DFT results

compound & symmetry & functional & result \\
\hline
Ba$_3$Al$_2$Te$_6$ & No. 15 & r2SCAN+rVV10 & distance to the next valence band 0.19 eV \\
Fe$_3$SnV$_2$(PO$_4$)$_6$ & No. 1 & r2SCAN+U & mean Bader charge (Fe) 2.05 e; mean Bader charge (Sn) 2.75 e; mean Bader charge (V) 1.87 e; mean Bader charge (P) 3.91 e; mean Bader charge (O) -1.50 e \\
Ca$_3$AgAl$_3$Si$_2$ & No. 189 & DFT-r2SCAN & plasma frequency 2.30 eV; rms Fermi velocity 4.76 ×10⁵ m/s; resistivity times mean free path 47.1 ×10⁻¹⁶ Ω m²; lowest plasma frequency 2.13 eV; highest plasma frequency 2.37 eV; resistivity times mean free path along best axis 46.0 ×10⁻¹⁶ Ω m² \\
C$_{15}$H$_{15}$Cl$_2$N$_3$O$_4$ & No. 2 & r2SCAN+rVV10 & electron density of states mass 6.0 m_e; effective density of conduction states at 300 K 3.7e+20 per cm³; distance to the next conduction band 0.04 eV; hole mass 27 m_e; hole density of states mass 10 m_e; effective density of valence states at 300 K 8e+20 per cm³ \\